Computed values

CdHg3O4 (Pm-3m) | LDA (remark: doubtful: the cell and its end members may not have kept one structure) | energy of mixing from CdO and HgO in the Fm-3m structure -0.253 meV/atom
ordered Cd0.5Hg0.5O (P4/mmm) | RPA@r2SCAN | energy of mixing from CdO and HgO in the Fm-3m structure 5.251 meV/atom